Rb2CoF6 (Fm-3m) | HSE06 | largest sphere-integrated Co moment magnitude 0.94 μ_B
CaMn2I6 (P-31m) | HSE06 | largest sphere-integrated Mn moment magnitude 4.64 μ_B
Sr2FePdO6 (R-3) | HSE06 | largest sphere-integrated Fe moment magnitude 3.88 μ_B | largest sphere-integrated O moment magnitude 0.17 μ_B | largest sphere-integrated Pd moment magnitude 0.11 μ_B
monoclinic ZrNbO₄ (P2₁/c) | HSE06 | largest sphere-integrated Nb moment magnitude 0.47 μ_B
Ac3Ga2CrO9 (P-3m1) | HSE06 | largest sphere-integrated Cr moment magnitude 2.42 μ_B
rhombohedral In₆AsO₁₂ (R3̄) | HSE06 | largest sphere-integrated O moment magnitude 0.16 μ_B
monoclinic Ba₂CaF₈ (C2/m) | HSE06 | largest sphere-integrated F moment magnitude 0.42 μ_B
monoclinic C₄H₉CuNO₃ (P2₁/c) | HSE06 | largest sphere-integrated Cu moment magnitude 0.72 μ_B
triclinic BaTi₆O₁₂ (P1̄) | HSE06 | largest sphere-integrated Ti moment magnitude 0.58 μ_B
monoclinic K₂Ag₂TeO₆ (C2/m) | HSE06 | largest sphere-integrated Ag moment magnitude 0.45 μ_B | largest sphere-integrated O moment magnitude 0.18 μ_B
monoclinic KMn₂VCl₈ (C2/m) | HSE06 | largest sphere-integrated Mn moment magnitude 4.40 μ_B | largest sphere-integrated V moment magnitude 1.74 μ_B
monoclinic AgMn₂SnCl₈ (P2/m) | HSE06 | largest sphere-integrated Mn moment magnitude 4.46 μ_B | largest sphere-integrated Sn moment magnitude 0.23 μ_B